Calculated properties

triclinic Mo4 S1 Se5 Te2 (space group P1, no. 1), neutral antisite S on the Mo sublattice (site 1 of 4), pure-element reservoirs, 24-atom supercell / HSE (remark: doubtful: it includes the strain energy of another functional's geometry) / defect formation energy: 5.50 eV
Mo1 S4 W1, neutral antisite S on the Mo sublattice in a sheet, pure-element reservoirs, 24-atom supercell / rSCAN (remark: doubtful: it includes the strain energy of another functional's geometry) / defect formation energy: 6.75 eV
orthorhombic Au5 Cr1 (space group Cmmm, no. 65), neutral interstitial O, Au-rich limit, 24-atom supercell / r²SCAN (remark: doubtful) / defect formation energy: 0.88 eV
TaSnS2Se2 (space group P-3m1), neutral Se vacancy, 24-atom cell, from the pure elements / r2SCAN+D3(BJ) / defect formation energy: 2.60 eV
cubic Ga2 La1 Sc1 (space group Fm-3m, no. 225), neutral antisite Sc on the La sublattice, pure-element reservoirs, 32-atom supercell / r2SCAN+D3(BJ)+SOC (remark: doubtful: it includes the strain energy of another functional's geometry) / defect formation energy: 0.27 eV
orthorhombic Cu11 Ni1 Pt4 (space group Fmmm, no. 69), neutral antisite Pt on the Cu sublattice (site 5 of 5), pure-element reservoirs, 32-atom supercell / r²SCAN / defect formation energy: 0.13 eV
hexagonal Au6 Ca1 Zn6 (space group P6/mmm, no. 191), neutral antisite Zn on the Au sublattice (14-fold site), pure-element reservoirs, 39-atom supercell / PET-MAD-S 1.6 (machine-learned potential) / defect formation energy: 0.41 eV
Cd5Hg2Se7 (space group P1), neutral Hg vacancy (site 1 of 2), 28-atom cell, from the pure elements / MS-B86bl (remark: doubtful: it includes the strain energy of another functional's geometry) / defect formation energy: 2.27 eV
hexagonal Al3 Au2 Y1 (space group P6/mmm, no. 191), neutral interstitial Au, pure-element reservoirs, 54-atom supercell / MACE-MPA-0 (machine-learned potential) / defect formation energy: -0.21 eV
tetragonal Ca2 Pd1 Zn7 (space group P-4m2, no. 115), neutral interstitial B, pure-element reservoirs, 30-atom supercell / r²SCAN (remark: doubtful) / defect formation energy: 1.43 eV
La3Y5S8 (space group R-3m), neutral S vacancy (next to 3 La and 3 Y), 32-atom cell, from the pure elements / SevenNet-l3i5 (machine-learned potential) / defect formation energy: 4.41 eV
trigonal La1 Mg1 Ru1 (space group P31m, no. 157), neutral missing Ru atom (next to 6 La and 3 Mg), pure-element reservoirs, 27-atom supercell / PET-OMAD-S (machine-learned potential) / defect formation energy: -0.09 eV
monoclinic Ga1 N6 Sc5 (space group C2/m, no. 12), neutral missing Sc atom (site 3 of 3), pure-element reservoirs, 36-atom supercell / mBEEF (remark: doubtful: it includes the strain energy of another functional's geometry) / defect formation energy: 9.48 eV
Fe3PtPd3Ni5 (space group Pm), neutral Fe-on-Pd antisite (next to 4 Fe, 3 Ni, 3 Pd and 2 Pt), 24-atom cell, from the pure elements / GGA-PBEsol / defect formation energy: 0.14 eV
SrZnSb2 (space group I4/mmm), neutral Zn-on-Sb antisite (8-fold site), 40-atom cell, from the pure elements / TM (remark: doubtful: it includes the strain energy of another functional's geometry) / defect formation energy: 0.97 eV
ZrSn2O6 (space group P-31m), neutral Sn interstitial, 27-atom cell, from the pure elements / DFT-LDA (remark: doubtful: it includes the strain energy of another functional's geometry) / defect formation energy: 4.28 eV
CoPt6Sn (space group P4/mmm), neutral Pt-on-Co antisite, 32-atom cell, from the pure elements / r²SCAN / defect formation energy: 0.93 eV
monoclinic C7 Nb3 Ta2 Ti2 (space group Cm, no. 8), neutral antisite Ta on the Ti sublattice (site 2 of 2), pure-element reservoirs, 42-atom supercell / r²SCAN / defect formation energy: 0.68 eV
tetragonal As2 Co1 La1 (space group I4/mmm, no. 139), neutral missing As atom (4-fold site), pure-element reservoirs, 32-atom supercell / HSE (remark: doubtful: it includes the strain energy of another functional's geometry) / defect formation energy: 0.50 eV
monoclinic As4 Ga2 Sr3 (space group C2/c, no. 15), neutral missing As atom (site 2 of 2), pure-element reservoirs, 36-atom supercell / HSE (remark: doubtful: it includes the strain energy of another functional's geometry) / defect formation energy: 2.65 eV
tetragonal Al3 N2 P1 (space group I-4m2, no. 119), neutral missing Al atom (next to 4 N), pure-element reservoirs, 54-atom supercell / TM (remark: doubtful: it includes the strain energy of another functional's geometry) / defect formation energy: 4.78 eV
monoclinic S3 Se1 W2 (space group Pc, no. 7), neutral antisite S on the W sublattice (next to 4 S and 2 Se), pure-element reservoirs, 48-atom supercell / MACE-MPA-0+D3(BJ) (machine-learned potential) / defect formation energy: 4.33 eV
trigonal Al3 Ir2 Rh1 Zr3 (space group P31m, no. 157), neutral antisite Al on the Zr sublattice, pure-element reservoirs, 27-atom supercell / r2SCAN+SOC (remark: doubtful: it includes the strain energy of another functional's geometry) / defect formation energy: 1.16 eV
cubic Mo1 Ta1 W2 (space group Fm-3m, no. 225), neutral missing Mo atom, pure-element reservoirs, 32-atom supercell / SevenNet-l3i5 (machine-learned potential) / defect formation energy: 4.44 eV